Calculated properties

crystal  case  theory  remark  in-plane normal stress of the equally strained bulk along the 2.93 Å lattice vector (positive in tension) [GPa]  bulk in-plane stress normal to the 2.93 Å cell axis at the film's strain (negative if compressive) [GPa]  absolute in-plane shear stress of the equally strained bulk along the 2.93 Å lattice vector [GPa]  surface excess stress parallel to the cell edge of length 2.93 Å (positive values indicate tension) [N/m]  surface stress σ<sub>s</sub> perpendicular to the 2.93 Å cell vector (negative if compressive) [N/m]  magnitude of the surface shear stress along the 2.93 Å cell edge [N/m]
4-cation-layer rutile (P42/mnm) GeO<sub>2</sub>(110) slab in vacuum  +2% equibiaxial strain, adsorbate-free  r2SCAN+rVV10  not checked against measurements  12.85  12.76  0.00  4.61  -2.10  0.00